DFT results

1. Co(0001) (clean surface), surface Co atom (bonded to 9 Co, and to O of the adsorbate; 0.1 Å above the adsorbate-free surface's top heavy atom; one of 2 alike) beside the adsorbed product of the step H2O → OH* + H* (H2O dissociates at a bond to H), 1.19 nm⁻² coverage: r²SCAN ΔSCF on r²SCAN+rVV10 geometries (remark: its calibration, in a metal, may not carry over; the product may have lower forms; about the mean of a spin-split line) BE(Co 2p3/2) relative to the Fermi edge with single-line experimental calibration 778.34 eV